Task: estimate the PBE0 result for the yttrium-nitrogen pair (YHf–NO) in monoclinic HfO<sub>2</sub> (No. 14) (remark: N_O(+5) may not be converged).
Answer: binding energy (positive if they attract) (N_O(+5) + Y_Hf(-1) → N_O–Y_Hf(+4)) 1.40 eV

Task: estimate the PBE0 result for N on O's site next to Si on Hf's site in HfSiO4 (I41/amd) (remark: N_O–Si_Hf(+5) may not be converged; N_O(+5) may not be converged; the host may rearrange around N_O(+5)).
Answer: binding energy (positive if they attract) (N_O(+5) + Si_Hf(0) → N_O–Si_Hf(+5)) 3.35 eV

Task: estimate the HSE result for the oxygen-silicon pair (O<sub>i</sub>–Si<sub>C</sub>) in 4H-SiC.
Answer: binding energy (positive if they attract) (Si_C(+1) + O_i(+1) → Si_C–O_i(+2)) 2.71 eV, binding energy (positive if they attract) (Si_C(0) + O_i(0) → Si_C–O_i(0)) 0.64 eV and binding energy (positive if they attract) (Si_C(0) + O_i(-2) → Si_C–O_i(-2)) 0.09 eV

Q: What does HSE give for the vacancy-yttrium pair (VO–YLa) in hexagonal La<sub>2</sub>O<sub>3</sub> (remark: a level of Y_La(-1) may be missing)?
A: The binding energy (positive if they attract) (Fermi level at the conduction band's bottom) is -0.12 eV.

Q: What does PBE0 give for the hafnium-germanium pair (HfSi–GeSi) in beta-Si<sub>3</sub>N<sub>4</sub>?
A: The binding energy (positive if they attract) (Ge_Si(0) + Hf_Si(0) → Ge_Si–Hf_Si(0)) is -0.06 eV and the binding energy (positive if they attract) (Ge_Si(-2) + Hf_Si(0) → Ge_Si–Hf_Si(-2)) is 0.67 eV.

Q: What does HSE give for In on Ga's site next to Li on Ga's site in beta-Ga2O3 (C2/m) (remark: the host may rearrange around In_Ga–Li_Ga(+2))?
A: The binding energy (positive if they attract) (In_Ga(0) + Li_Ga(+1) + h⁺ → In_Ga–Li_Ga(+2)) is 0.31 eV.

Task: estimate the HSE result for the lithium-carbon pair (Li<sub>i</sub>–C<sub>As</sub>) in zinc-blende GaAs (No. 216).
Answer: binding energy (positive if they attract) (C_As(-1) + Li_i(+1) → C_As–Li_i(0)) 0.25 eV

Q: What does HSE give for In on Si's site next to interstitial C in diamond cubic Si (Fd-3m)?
A: The binding energy (positive if they attract) (Fermi level at the valence band's top) is 1.02 eV, the binding energy (positive if they attract) (Fermi level at mid-gap) is 0.91 eV, the binding energy (positive if they attract) (Fermi level at the conduction band's bottom) is 0.69 eV and the binding energy (positive if they attract) (between neutral defects) is 1.35 eV.